Computed values

Formula, Space group, Theory, Refractive index anisotropy (Δn), Refr. index, observed
Li3Sn2Cl7, P1, "r2SCAN, of the electrons alone, at long wavelengths", 0.122, 1.984, -
orthorhombic Li3AlF6, -, "r2SCAN, of the electrons alone, at long wavelengths", 0.009, 1.392, refractive index 1.3714
cubic Na3SbSe4, I-43m, "r2SCAN, of the electrons alone, at long wavelengths", 0.000, 2.335, -
monoclinic HgCdS2, #15, "r2SCAN, of the electrons alone, at long wavelengths", 0.260, 2.625, -
rhombohedral CsLuS2, #166, "r2SCAN, of the electrons alone, at long wavelengths", 0.127, 2.182, -
triclinic KNa2PO4, #2, "r2SCAN, of the electrons alone, at long wavelengths", 0.015, 1.518, -
ThSnO3, P4/nmm, "r2SCAN, of the electrons alone", 0.112, 2.388, -
Li2LaO2(OH), P21/m, "HSE06, of the electrons alone, at long wavelengths", 0.178, 1.725, -
CsSbO2, C2/c, "HSE06, of the electrons alone, at long wavelengths", 0.212, 1.787, -
hexagonal ZrCl3, #189, "r2SCAN, of the electrons alone", 2.511, 2.826, -
trigonal GeBr2, #164, "r2SCAN, of the electrons alone, at long wavelengths", 0.469, 2.369, -
rhombohedral Tl2Pb(SeO4)2, #166, "r2SCAN, of the electrons alone, at long wavelengths", 0.004, 2.000, -
orthorhombic KBeBr3, #71, "r2SCAN, of the electrons alone", 0.039, 1.681, -
orthorhombic Zn2PoO3Cl2, #62, "r2SCAN, of the electrons alone, at long wavelengths", 0.105, 1.998, -
NaAuSe, Pnma, "r2SCAN, of the electrons alone, at long wavelengths", 0.803, 2.471, -
triclinic ScTe2O5Cl, #2, "r2SCAN, of the electrons alone, at long wavelengths", 0.195, 2.037, -
monoclinic VO2(ClO2), #9, "r2SCAN, of the electrons alone, at long wavelengths", 0.667, 2.101, -
cubic Sr3CaBr8, #221, "r2SCAN, of the electrons alone", 0.000, 1.787, -
orthorhombic CsLaZnTe3, #63, "r2SCAN, of the electrons alone, at long wavelengths", 0.381, 2.415, -
orthorhombic Na2PdAs2, #63, "r2SCAN, of the electrons alone, at long wavelengths", 0.938, 3.641, -
orthorhombic Li2Be(CN2)2, #68, "HSE06, of the electrons alone, at long wavelengths", 0.477, 1.700, -
tetragonal V2O5, #85, "r2SCAN, of the electrons alone, at long wavelengths", 0.499, 2.373, V2O5 (Pmmn): refractive index 2.42
triclinic LiTlBeCl6, #1, "r2SCAN, of the electrons alone, at long wavelengths", 0.072, 1.901, -
tetragonal RaPbBr4, #123, "r2SCAN, of the electrons alone", 0.055, 1.991, -